Simulation summary

Crystal	Symmetry	Case	Theory	Remark	net μ_spin per cell [Bohr magnetons]	Maximum local spin moment [Bohr magnetons]
HP-bismuth oxide	P31c	substitutional palladium impurity at the bismuth site (PdBi) (5-fold site), 12.5% Pd	GGA-PBEsol	-	1	0.436
α-lithium oxide	-	substitutional selenium impurity at the lithium site (SeLi), 1 in 16	BEEF-vdW	-	1	0.358
LaMnOTe₂	C2/m	substitutional antimony impurity at the tellurium site (SbTe) (3-fold site), 1 in 12	HSE	not the ground state	24.01	4.254
GaSi3C3N	Pm	neutral Ga vacancy, 32-atom cell	GGA-PBEsol	doubtful: the moment doesn't fit the electron count, so bands are partly filled on this k-mesh	1.785	0.393
double perovskite MgLa₂GeO₆	-	substitutional chromium impurity at the germanium site (CrGe), 1 in 4	r²SCAN	-	2	1.789
Ca₂LaTaO₆	R3̄	substitutional molybdenum impurity at the tantalum site (MoTa), 1 in 7	r2SCAN+D3(BJ)-ATM	-	1	0.575
Ag2CuVTe4	P-42m	Co substituting for Cu, 1 in 4	rMS-RPBEl	-	2	1.820
RuAl₂	I4/mmm	substitutional niobium impurity at the aluminum site (NbAl), 1 in 18	optPBE-vdW	doubtful: the moment doesn't fit the electron count, so bands are partly filled on this k-mesh	0.917	0.182